Q: What does r2SCAN with HSE06 band edges give for a Hf-for-Ga substitution in Ga7AlAs8 in F-43m, no. 216 (ordered-alloy host, Wyckoff position 24g, coordinated by 4 As atoms (mean bond length 2.46 Å)) (remark: spin-orbit coupling matters here, and is left out; less sure for a partly filled d or f shell; this method missed its lab check)?
A: The charge-state transition level (0/+) referenced to the VBM is 1.29 eV and the charge-state transition level (0/+) under the CBM is 0.19 eV.

Task: estimate the r2SCAN+rVV10//rev-vdW-DF2 result for RuCl2(CO)3* + Si* → RuCl(CO)3* + SiCl* on Ru(0001) predosed to 12.6 Si per nm² (slab cell with a surface area of 1.59 nm²) (remark: the same calculation in rev-vdW-DF2 missed its lab check on clean surfaces' barriers; the layer has a lower arrangement that the search missed; the barrier may be far too high, as the path may not begin at the reactant's lowest pose; the search may have missed a lower arrangement of the layer; the clean surface's cell may differ in width; the clean surface's value is doubtful).
Answer: difference in gas-referenced transition-state energy between the covered and clean surfaces (covered − clean) 2.69 eV

Q: What does r2SCAN+rVV10 with PBEsol's Born charges and ε∞ give for perovskite BaTiO3 with 4 Na for Ba and 4 Nb for Ti in 8 formula units (one quasi-random cell, stress-free, space group Cc, pseudocubic axes a ≤ b ≤ c, single domain at 0 K and fixed strain) (remark: this method missed its lab check; a very soft mode makes the permittivity uncertain along one axis; the cell is polar, so this may be a frozen ferroelectric's response; its force constants are noisier than usual)?
A: The avg. static dielectric constant κ is 85.8, the zero-frequency relative permittivity along a is 133, the b-axis static k value is 62.0 and the static k value in the c direction is 62.0.

Q: What does G0W0@ωB97X-D3(BJ)//ωB97X-D3(BJ) give for gaseous GaMe(NH2) (name: amido(methyl)gallium) (remark: not checked against measurements)?
A: The binding energy of occupied level 1, counted from the highest, with levels of like energy grouped is 7.5 eV, the binding energy of occupied level 2, counted from the highest, with levels of like energy grouped is 9.6 eV, the binding energy of occupied level 3, counted from the highest, with levels of like energy grouped is 10.7 eV, the binding energy of occupied level 4, counted from the highest, with levels of like energy grouped is 11.4 eV, the binding energy of occupied level 5, counted from the highest, with levels of like energy grouped is 14.1 eV and the binding energy of occupied level 6, counted from the highest, with levels of like energy grouped is 14.5 eV.

Task: estimate the r2SCAN+rVV10 result for the reaction Te-O + NH3 → Te-NH2 + H-O of one molecule with one Te-O bond in amorphous TeO2 (at one 1.84 Å bond picked for a low transition state, with the attacked Te bonded to 4 O, and the leaving O to 1 Te) (remark: a learned potential made the glass).
Answer: change in zero-point energy on forming the prereaction complex from the gas-phase molecule and the empty glass 0.16 eV

Q: What does DFT (r2SCAN) give for interstitial Na atom at the Si-type core of the Frank partial of vacancy character in SiC in P6_3mc, no. 186 (4H, 1/4[0001] Burgers vector, ⟨11-20⟩ line, (0001) fault, lowest core configuration found, one defect per 12.3 Å of dislocation line) (remark: this method missed its lab check in Si)?
A: The segregation energy to the dislocation with E_F at VBM + 0.57 eV, sign chosen so that positive means attraction is 3.86 eV and the segregation energy to the dislocation with E_F at VBM + 1.74 eV, sign chosen so that positive means attraction is 4.14 eV.

Task: estimate the PBE0-D4//rev-vdW-DF2 result for solid Fe(C7H7O2)2 (C7H7O2 has SMILES COC([O-])=C1C=CC=C1) (molecular crystal, sp. gr. C2/c, Z(primitive) = 4) (remark: the same calculation in rev-vdW-DF2 missed its lab check on differences between like compounds).
Answer: E_sub (no ZPE or thermal corrections) 112.6 kJ/mol, enthalpy of sublimation at 298 K, estimated as the static sublimation energy minus 2RT 107.7 kJ/mol and dispersion component (D4) of the static energy of sublimation 105.1 kJ/mol

Task: estimate the DFT (r2SCAN) result for Be on Al's site next to a vacancy of Al in θ-Al2O3 in C2/m (in the lowest form on its migration path) (remark: the pair may not be bound; a rival form or path lies close; an unsure charge correction; not checked against measurements).
Answer: relaxation volume in charge state -4 with the Fermi level at the valence band maximum -3.5 Å3 and defect relaxation volume in charge state -4 at E_F = E_CBM -32.3 Å3

Q: What does DFT (PBEsol) give for a single Sn adatom at a close-packed step of Rh(100)?
A: The adsorption energy difference between the foot of the step and the terrace (step minus terrace, negative if the step is favored) is -0.390 eV.

Q: What does HSE06-D3(BJ) on r2SCAN+rVV10 geometries give for a bilayer of WSiGeN4 (N-Ge-N-W-N-Si-N from the bottom) on WSi2N4 midway between AbBcBbA BaAcAaB and AbBcBbA CbBaBbC stacking (stacking listed bottom to top, anions in uppercase, layers strained to a common in-plane lattice constant) (remark: not checked against measurements)?
A: The potential step ΔV (upper minus lower vacuum) is 572.3 mV.

Task: estimate the r2SCAN+rVV10 result for the band of the N-H stretch of hydrogen-bonded NH bonded to three Al (one mode per cell) at the reacting site after the step N-H* + N-Hf(NH2)3* → (N)2Hf(NH2)2* + NH3 (earlier: HfCl4 binds at N-H and loses Cl as HCl, then NH3 replaces the grafted group's Cl with NH2, releasing HCl (three times)) on AlN(10-10) surface with each top-layer Al capped by one NH2 and each top-layer N by one H (0.9 nm² per periodic cell) (remark: the product may have lower forms; rough for a hydrogen-bonded group).
Answer: anharmonic wavenumber ν̃_anh (Morse approximation) 2987 cm-1

Q: What does DFT (PBEsol) give for La:HfO2 in the non-polar Pbcn phase, with La on 6.25% of cation sites and compensating V_O on 1.56% of O sites (film constrained in plane to the (111) net of the polar phase, biaxially strained by +2%, own lowest-energy orientation, alloy modeled by one Hf30La2O63 SQS) (remark: not checked against measurements)?
A: The shortest cell edge in the pseudocubic setting is 5.048 Å, the intermediate pseudocubic lattice parameter is 5.216 Å and the longest pseudocubic axis is 5.514 Å.